First-principles data

crystal  symmetry  case  theory  remark  result  experiment
trigonal GeSSe  P3m1, no. 156  -  PBE+D3(BJ)  -  bulk modulus B 40 GPa  -
orthorhombic ordered Ba₀.₅Ca₀.₅NbO₃  Amm2, no. 38  -  SevenNet-l3i5 (machine-learned potential)  -  formation energy -2.71 eV atom⁻¹  -
ScCu2GaO4  P-3m1  at 3 GPa  PBE  -  electron effective mass m* 0.47 mₑ  -
tetragonal Na₂TiCrO₆  P4/mmm, no. 123  -  PET-MAD-S 1.6 (machine-learned potential)  -  C44 76.75 GPa; Hill-averaged Poisson ratio 0.261; longitudinal acoustic velocity (polycrystalline average) 9.088 km s⁻¹; aggregate shear-wave velocity VS 5.171 km s⁻¹; elastic Debye temperature θD 778.5 K  -
hexagonal ordered Mg₀.₅Zn₀.₅Se  P6₃mc, no. 186  -  HSE06@PBE  -  calculated bandgap energy 2.79 eV  -
NbNiGe2Si2  F222  -  PBE  -  D_calc 6.543 g/cm³; nearest-neighbor distance averaged over all atoms 2.687 angstrom; lattice parameter a 4.720 angstrom; b 8.195 angstrom; lattice parameter c 9.265 angstrom; avg. NN distance at the Nb site (10 neighbors) 2.713 angstrom  -
tetragonal ordered Hf₀.₅Zr₀.₅O₂  P4̄m2, no. 115  ε_[001] = +2.4%, uniaxial  PBEsol  -  ε(0) 72.8  Hf0.5Zr0.5O2 (alloy): static permittivity 61 (10 nm film, 1 kHz, zero bias, oxygen-deficient (0.1 s ozone dose), mixed orthorhombic/tetragonal, small-signal capacitance)
CdZnTe2  P-4m2  -1.6% uniaxial strain along [001]  PET-MAD-S 1.6 (machine-learned potential)  -  volume 31.6 Å³/atom  -
cubic perovskite LAO  -  +1.6% equibiaxial strain in (001), other strain components zero  PBEsol  doubtful  hole eff. mass (directional harmonic avg.) 0.898 mₑ  -
skutterudite cobalt triphosphide  -  (111)-plane biaxial strain: -0.75%  PBE  -  lattice parameter a 7.693 angstrom; D_calc 4.432 g/cm³; nearest-neighbor distance averaged over all atoms 2.210 angstrom; shortest bond length from Co to its first coordination sphere 2.210 angstrom; longest Co–neighbour distance in the first coordination sphere 2.222 angstrom; ε⊥ (normal to the (111) plane) 0.447 %  unstrained CoP3 (skutterudite, Im-3): a = 7.707 Å (298 K), density 4.41 g/cm³ (298 K, X-ray density)
orthorhombic ordered Hf₀.₅Ti₀.₅Si  Cmmm, no. 65  -  MACE-MPA-0 (machine-learned potential)  -  formation energy -0.48 eV atom⁻¹  -
orthorhombic AgCuRu₂  Pmmm, no. 47  -  PBEsol  -  softest optical mode frequency at q = 0 (negative if unstable) 95.63 1/cm  -
Ga₂SeTe₂  -  atomically thin sheet  PBEsol  -  electronic DOS in a window of about ±0.2 eV centered on the Fermi energy 0.402 states/eV per atom  -
La2MnAlO6  P4/mmm  -  r2SCAN  doubtful  net spin moment 0.40 μ_B/atom  -
rhombohedral magnesium tin nitride  R3̄m, no. 166  -  PET-OMat-S+D3(BJ) (machine-learned potential)  -  polycrystalline shear modulus in the Voigt-Reuss-Hill approximation 119.9 GPa; Young's modulus (Voigt–Reuss–Hill average) 289.6 GPa; C11 375.4 GPa; C12 97.31 GPa; C13 55.49 GPa; C33 326.1 GPa  -
hexagonal ScHg₂Se₃F  P6̄m2, no. 187  -  PBE  doubtful: it includes the strain energy of another functional's geometry  formation energy -1.02 eV atom⁻¹  -